Computed values

trigonal Sr₃C₆Se₂I₂ (P3̄m1) / r2SCAN+rVV10 / calculated band gap: 0.00 eV
tetragonal MoMnN (I4₁md) / r²SCAN / formation energy: -0.36 eV per atom
trigonal Ta₂Ba₄O₉ (P321) / r²SCAN / density: 6.98 g/cm³ / cohesive energy: 6.52 eV/atom
Gd2Pt5S8 (P-4m2) / r²SCAN / formation energy: -1.09 eV per atom
hexagonal ZnAuNb (P6̄m2) / r²SCAN / volume: 16.3 Å³ per atom
tetragonal HoKS₂ (I4/mcm) / r2SCAN+rVV10 (remark: 4f moments left out) / net magnetic moment: 0.00 μB per atom
D022 Ni₃Ta / r²SCAN / bulk modulus: 244 GPa
rhombohedral PdTcS₃O₁₂ (R3̄) / r²SCAN / density: 3.59 g/cm³ / cohesive energy: 4.41 eV/atom
Pb2PtO4 (Pbam) / r²SCAN / formation energy: -1.02 eV per atom
trigonal Sc₃C₂Cl (P3̄m1) / r2SCAN+rVV10 / volume: 14.9 Å³ per atom
rhombohedral Ga₈Ag₉Sr₂ (R3̄m) / r²SCAN / net magnetic moment: 0.00 μB per atom
hexagonal Sn₂Ir₉Ca₅B₂ (P6̄m2) / r²SCAN / volume: 17.2 Å³ per atom
orthorhombic Fe₃Zr₂Si₄ (Cmce) / r²SCAN / volume: 13.8 Å³ per atom
tetragonal NbLi₃O₄ (I4̄2m) / HSE / calculated least direct gap: 7.09 eV / density: 3.24 g/cm³
CeCo4B (P6/mmm) / r²SCAN / net magnetic moment: 0.54 μB per atom [measured: saturation moment per atom = 0.183 μB (CeCo4B type, 4.2 K)]
β-BeO₂H₂ / r²SCAN / formation energy: -1.83 eV per atom [measured: formation enthalpy = -905.8 kJ/mol (β, single crystal, 298.15 K, HF solution calorimetry)]
triclinic Ga₂BaGeSe₆ (P1) / HSEsol / volume: 26.2 Å³ per atom
orthorhombic Al₂CsF₇ (Cmcm), compare: mixture / PBEsol against the same mixture / energy in PBEsol above the mixture of its competing phases: 7 meV per atom
orthorhombic Bi₂MnBa₂ (Ibam), double counting: following, kelvin: 600 / PBEsol+DMFT at 600 K, paramagnetic / gap of the paramagnet by DMFT: 0.3 eV / paramagnet's largest lasting local moment along one axis by DMFT: 4.7 μB / largest instantaneous local moment along one axis by DMFT: 4.77 μB
triclinic MnCuLiTeO₆ (P1) / r2SCAN+U / volume: 10.8 Å³ per atom
monoclinic TiClF₃ (C2/m) / r2SCAN+rVV10 / formation energy: -3.21 eV per atom
ReGaSi (P4/nmm) / r²SCAN / density: 11.56 g/cm³ / energy above competing phases: -47 meV/atom / cohesive energy: 5.34 eV/atom
TbPdZn (P-62m) / GGA-PBE / volume: 20.0 Å³ per atom
trigonal Hg₂PbCl₆ (P3̄1m) / r2SCAN+rVV10 / density: 5.49 g/cm³ / energy above competing phases: 50 meV/atom / cohesive energy: 2.39 eV/atom
rhombohedral FeF₄ (R3̄) / GGA-PBE / calculated band gap: 1.27 eV
CdI2-type TiCl₂ (P3̄m1) / r2SCAN+rVV10 / formation energy: -1.86 eV per atom [measured: formation enthalpy = -504.6 kJ/mol (298 K)]
hexagonal Sn₃Zr₅S (P6₃/mcm) / r²SCAN / density: 7.38 g/cm³ / energy above competing phases: -69 meV/atom / cohesive energy: 5.56 eV/atom / states at Fermi level: 0.40 per eV per atom
A-site-ordered perovskite Mn₄Cu₃CaO₁₂ / r2SCAN+U / density: 5.72 g/cm³ / energy above competing phases: 1 meV/atom
double perovskite InBa₂SbO₆, NM calculation / r²SCAN / density: 7.08 g/cm³ / cohesive energy: 5.02 eV/atom [measured: InBa2SbO6 (tetragonal): density = 7.33 g/cm³]
tetragonal CaLi₂SiO₄ (I4̄2m) / HSEsol / calculated least direct gap: 7.78 eV / density: 3.04 g/cm³ / energy above competing phases: -17 meV/atom
cubic AcTe (Fm3̄m) / r2SCAN+rVV10 / formation energy: -1.76 eV per atom
BiPd3O4 (Pm-3n) / r2SCAN+rVV10 / shear modulus: 31 GPa / Young's modulus: 88 GPa